Computed values

formula; space group; method; formation energy per atom [eV/atom]
Co2FeCd; P4/mmm; PBEsol; 0.1